First-principles data

DFT (LDA) gives In2S3 bilayer of the α-In2Se3 type, fourfold faces on the outside, going from AbBcA BaCcB to AbBcA CbAaC stacking by sliding (1 GPa pressure applied perpendicular to the layers, first letter is the lowest site, anion sites in capitals) (remark: the same calculation in r2SCAN+rVV10 missed its lab check; a layer's own planes slip at some shifts, so it may keep its form only by symmetry) a width of a shear domain wall in the Frenkel–Kontorova model of 2.63 nm.